When Eu1 H6 Mg2 (P4/mmm, tetragonal) is calculated with r²SCAN (remark: the magnetic order is undecided), the net moment is 0.78 μB per atom.
When mitrofanovite Pt3Te4 is calculated with rev-vdW-DF2, the net moment is 0.00 μB per atom.
We ran r²SCAN on Ga1 Sr4 Zn3 (Pm, monoclinic) and found that its net moment is 0.06 μB per atom.
We ran r²SCAN on Al1 Fe6 Ga2 (C2/m, monoclinic) and found that its net moment is 1.68 μB per atom.
We ran r²SCAN on Hf3ZrC4 (Pm-3m) and found that its net moment is 0.00 μB per atom.
We ran r²SCANh on anti-bixbyite Zn3N2 and found that its net moment is 0.00 μB per atom.
We ran r²SCAN on ordered Sc0.125Al0.875N (Cm, monoclinic) and found that its net moment is 0.00 μB per atom.
When anti-Ruddlesden–Popper Ca4As2O is calculated with r²SCAN, the net moment is 0.00 μB per atom.